According to r2SCAN, an O atom (bonded to 1 In, 1 Ga and 1 Zn; 3.23 Å from the defect) at an O vacancy holding one H (charge -1; as H on metal; the missing O was bonded to 2 In and 2 Zn; nearest metals In at 2.0 Å, Zn at 2.0 Å, In at 2.5 Å, Zn at 2.8 Å and Ga at 3.6 Å) in glassy InGaZnO4 (remark: not checked against measurements; a learned potential made the glass; it may ionize in a larger cell; metals trap two of the electrons, and in HSE06 such forms are almost never as stable as charge +1; without the cell's charged background, about 0.2 eV higher per unit of positive charge; with the core hole its sign may differ) has an O 1s BE shift (initial state only) vs. mean O BE of the defect-free film of -0.59 eV and an initial-state O 1s core-level binding energy shift relative to the same atom in the defect-free structure of -0.35 eV.